First-principles data

Within LDA, an antiparallel bilayer of GaSe-type InTe midway between AbbA BaaB and AbbA CbbC stacking (site letters run upward through the stack, cations lowercase and anions uppercase) (remark: not checked against measurements) is found to have an energy relative to AbbA BaaB stacking of 23.21 meV per unit cell and a distance from the top atomic plane of the lower layer to the bottom atomic plane of the upper layer of 3.283 angstrom.
an excess Pd atom in non-crystalline Zr₄₁Si₁₁N₄₈ (seeded in the largest open-volume sites and relaxed, site-averaged) was studied in r2SCAN (remark: not checked against measurements; a learned potential made the glass), where its E_sol (ref. bulk Pd) equals -0.18 eV.
aqueous cleavage of the Si-P bond in Si(OH)₃-PH₂ (cluster model of phosphorus-doped silicon) by OH⁻ (1 M etchant, 3 more waters treated explicitly, associative channel) was studied in LC-ωPBE-D3(BJ)/SMD//B3LYP-D4 (remark: this method missed its lab check; in ωB97M-V/SMD it lies below a neighboring minimum, so is no barrier from that side), where its ΔG‡(TS2) with respect to the separated reactants for Si–P bond scission at 25 °C equals 20.1 kJ mol⁻¹.
CH3 adsorbed on Si-terminated tetragonal MoSi2(112) precovered with 16.9 Si per nm² (1.24 nm² cell) was studied in rev-vdW-DF2 (remark: the surface itself rearranges; the layer rearranges into a lower form than its reference; the layer has a lower arrangement that the search missed), where its d(C_ads–Si_surf), shortest equals 1.89 angstrom and its length of the C–H bond in the adsorbed state equals 1.10 angstrom.
Within BEEF-vdW on rev-vdW-DF2 geometries, an ordered monolayer of the alcohol C18H38O (R-OH → RO* + ½ H2, R = octadecyl) on pristine (100) face of TiN (remark: not checked against measurements; a small difference, which magnifies errors) is found to have a differential reaction energy per molecule from 3.20 to 3.74 molecules/nm² (negative = favorable) of -2.8 eV and a differential reaction energy per molecule from 3.74 to 4.48 molecules/nm² (negative = favorable) of -2.5 eV.
Within TASK on r2SCAN+rVV10 geometries, a shorted capacitor of wurtzite Al0.67Sc0.33N (0001) on Pt(111) and under Zr-ended ZrN(111) (8 cation planes thick, ordered alloy with zigzag chains of the rarer cation, fcc Pt and rock-salt ZrN strained to fit the film, abrupt single-domain model) (remark: not checked against measurements; such voltages were far off in lab checks, mostly with the wrong sign) is found to have a built-in voltage Vbi (top minus bottom electron barrier, D = 0) of -1.46 V.
The reaction Si-O + H2S → Si-SH + H-O of one molecule with one Si-O bond in fluorosilicate glass (SiOF) with 7% F (modelled as Si36F8O68) (at one 1.62 Å bond picked for a low transition state, with the attacked Si bonded to 1 F and 3 O, and the leaving O to 2 Si at an angle of 122° to the bond, at the transition state) was studied in r2SCAN+rVV10 (remark: the glass is a bond-switching model), where its atoms-in-molecules (AIM) charge on the Si undergoing attack equals 3.17 e, its QTAIM charge of the leaving O atom equals -1.53 e, its Bader charge on the S atom of the molecule equals -0.48 e and its Bader effective charge of the H atom that undergoes transfer equals 0.49 e.
Within r2SCAN-D4//ωB97X-D3(BJ), the gas-phase dissociation Co(acac)(C2H4) → Co(C2H4) + acac (acac: acetylacetonato) (remark: not checked against measurements; a ground state's spin is unsure) is found to have a BDE(0 K) of 4.77 eV.
HCl adsorbed on the Si-terminated CoSi₂(111) surface pre-covered by 10.8 H nm⁻² (slab cell with a surface area of 1.12 nm²) was studied in rev-vdW-DF2, where its net adsorbate charge (Bader partitioning of the electron density) equals -0.04 e, its work function change upon adsorption, ΔΦ equals 0.25 eV and its wavenumber of the stiffest harmonic adsorbate mode equals 2533 cm⁻¹.
Within r2SCAN+rVV10//rev-vdW-DF2, the reaction Ru(C2H5)Cp(CO)2* → Ru(C2H5)Cp(CO)* + CO* on Ru(0001) precovered with 5.0 C2H5 per nm² (slab cell with a surface area of 1.59 nm²) (remark: the same calculation in rev-vdW-DF2 missed its lab check on clean surfaces' barriers; the layer rearranges into a higher form than its reference, and a lower one may exist; the search may have missed a lower arrangement of the layer; any barrier to entering the layer is left out) is found to have a transition-state level on the energy profile, with the gas-phase reactant as zero of -0.96 eV.
The reaction HI(g) → I(surface) + 1/2 H2(g) on initially bare Si(111), with adatoms and rest atoms (2×2), after adsorbing 10.4 I per nm² (1.53 nm² cell) was studied in r2SCAN+rVV10 (remark: this method missed its lab check on metals; a rebuilt layer, which a real surface needn't reach), where its ΔEr averaged over coverage from 0 to this value equals -1.23 eV.
Within RPBE ΔSCF on r2SCAN+rVV10 geometries, an N atom (bonded to 2 C and Hf, and to Pd of the surface; one of 3 alike) of intact adsorbed HfCp(NMe2)3 on clean Pd(111) surface (0.95 nm⁻² coverage) (remark: its lab check passed, but had no case like this) is found to have a BE(N 1s) relative to the Fermi edge with single-line experimental calibration of 398.50 eV.
Within HSE06, N on C's site next to O on C's site in 4H-SiC [P63mc] (on the hexagonal site of C and the quasi-cubic site of C, net spin 1 μB at charge 0 and 0 μB at charge -1, in a metastable form at charge -1) (remark: one charge is never the lowest (negative U)) is found to have a trap level Et − Ev (0/1−) of 3.03 eV and a trap depth Ec − Et (0/1−) of 0.11 eV.
the initial intermediate of aqueous acid hydrolysis with H₃O⁺ of the Ge-O bond in Ge(OH)₃-OGe(OH)₃, a cluster model for GeO₂ (4 further explicit waters, etchant at 1 mol/L, associative path; at this point: adduct) was studied in ωB97M-V/SMD//B3LYP-D4, where its Ge–O(leaving group) Wiberg bond index equals 0.71, its IAO atomic charge at the Ge centre equals 1.75 e and its IAO atomic charge on the departing O atom equals -0.94 e.
A hydroxyl's O at interstitial H (charge +1) in amorphous In-Ga-Zn oxide (In:Ga:Zn = 1:4:1) was studied in r2SCAN with half a core hole (remark: such values missed their lab check; a learned potential made the glass; some sites include a lasting rearrangement of the glass), where its mean E_onset at the O K edge (6 sites bonded to 1 In + 1 Ga, threshold 0.25 Mb, broadening 1 eV, calibrated to expt. ZnO peak) equals 533.77 eV, its mean E_onset at the O K edge (3 sites bonded to 1 In + 2 Ga, threshold 0.25 Mb, broadening 1 eV, calibrated to expt. ZnO peak) equals 533.94 eV, its mean O K-edge NEXAFS onset of the 4 sites having 1 In, 1 Ga and 1 Zn as bonded neighbours (threshold of 0.25 Mb, spectra broadened by 1 eV and calibrated to the experimental peak of ZnO) equals 533.97 eV, its O K-edge XAS centroid (528–548 eV, 1 eV broadening, calibrated to the measured ZnO peak, averaged over 32 sites) equals 540.26 eV, its center of gravity of the O K-edge absorption spectrum between 528 and 548 eV (broadened by 1 eV, calibrated against the measured peak of ZnO, lowest of 32 sites) equals 539.45 eV and its spectral centre of mass of the O K-edge absorption (528 to 548 eV, 1 eV smearing, calibrated using the measured peak of ZnO, maximum among 32 sites) equals 540.79 eV.
gas-phase abstraction from Nb(CH₃O)₅ by atomic oxygen to form Nb(CH₃O)₄(HCHO) and OH was studied in transition-state theory with Eckart tunneling on PBE0-D3(BJ)//ωB97X-D3(BJ) (remark: not checked against measurements; overstated, as the saddle lies below the reactants), where its log10 of the high-pressure-limit rate constant (cm³ molecule⁻¹ s⁻¹) at 100 °C equals -9.3, its log10 of the high-pressure-limit rate constant (cm³ molecule⁻¹ s⁻¹) at 200 °C equals -9.4, its log10 of the high-pressure-limit rate constant (cm³ molecule⁻¹ s⁻¹) at 300 °C equals -9.7 and its log10 of the high-pressure-limit rate constant (cm³ molecule⁻¹ s⁻¹) at 400 °C equals -10.1.
Within r2SCAN+rVV10, a 2-atom Mg cluster on bare β-Si₃N₄(0001) (best structure from the search, no reaction with the substrate) (remark: this method missed its lab check; the surface is metastable, as it has a lower form) is found to have an energy per atom above the bulk-metal reference of -1.69 eV and an energy released per atom on forming the adsorbed cluster from free gas-phase atoms (positive if exothermic) of 3.51 eV.
layered hexagonal (held flat) ZnO with Na on 8.33% of the cation sites and compensating vacancies on 4.17% of the O sites (stress-free, one quasi-random Zn44Na4O46 cell) was studied in r2SCAN+rVV10 (remark: not checked against measurements), where its unit-cell edge length a equals 3.450 angstrom and its cell parameter c equals 4.421 angstrom.
The reaction Si-O + HBr → Si-Br + H-O of one molecule with one Si-O bond in regular-density glassy SiO₂ (structure created by bond switching) (for the bond with the lowest-lying transition state identified) was studied in r2SCAN on r2SCAN+rVV10 geometries (remark: barely checked against measurements; the glass is a bond-switching model; probably about 0.2 eV too low, to judge by coupled cluster on molecules; the attacked bond doesn't fully break), where its Ea (from the molecule's lowest state next to the bond) equals 0.44 eV.
Within HSE06, the Mn-N pair (Mn_Ga–Nᵢ) in alpha-gallium nitride (charge +1, spin 2, about Cs symmetry, nucleus: Ga with 4 N at 1.94 to 1.97 Å, 3.16 Å from the atom with the most spin, mean of 2 alike) (remark: a state with opposed spins is lower; not HSE06's ground state) is found to have a net spin within the atom's Voronoi cell of 0.005 electrons, a Ns↑ − Ns↓ in the atom's PAW sphere of 0.003 electrons and an atomic p spin population ρp (PAW sphere) of 0.002 electrons.
Cl replacing Ru at the coincidence interface of RuAl(110) with O-terminated α-quartz SiO₂(0001) (1 solute per 1.26 nm², 10:6 surface unit cell match, twist angle 0°, SiO₂ strain 1.1% and -1%) was studied in r2SCAN (remark: not checked against measurements; an idealized interface, with no sites tried inside the SiO2; the partner has distorted; the host has moments that may be an artifact; the interface was relaxed in a higher electronic state; the solute relaxes over 1 Å off that site), where its energy of the solute at its most stable segregation site minus that on a substitutional site in bulk RuAl equals -5.21 eV.
Within r2SCAN, the La-N pair (LaHf–NO) in HfO₂ (hafnium oxide) [Pca2₁] (charge +2, at a 3-fold site of O, C1 symmetry, local vibrational mode: the only one, mainly a stretch of O-N) (remark: its lab check passed, but had no case like this) is found to have a ν_harm(¹⁵N) − ν_harm(¹⁴N) for isotopic substitution of the defect N of -18.2 cm⁻¹ and a Δω_harm (¹⁶O → ¹⁸O at an O site 1.45 Å from the defect N) of -16.5 cm⁻¹.
Within r2SCAN, a Zn atom (bonded to 5 O at 1.94 to 2.42 Å) in amorphous oxide with a metal composition of In:Ga:Zn = 2:3:1 (quenched structure 3, no defects) (remark: such values missed their lab check; a learned potential made the glass) is found to have a ⁶⁷Zn quadrupole coupling C_Q (eQV_zz/h) of 19.8 MHz and a ηQ of 0.61.
Within RPBE//rev-vdW-DF2, C₂H₂* → CHC* + H* on Al-precovered Al/Ir-terminated IrAl(110) (15.6 Al/nm²) (slab cell with a surface area of 1.02 nm²) is found to have a transition-state energy relative to the adsorbed reactant of 1.79 eV, a reverse reaction barrier with respect to separately adsorbed products of 0.80 eV, a transition-state level on the energy profile, with the gas-phase reactant as zero of 0.40 eV and an ETS(covered) − ETS(clean), both relative to the gas phase of 0.78 eV.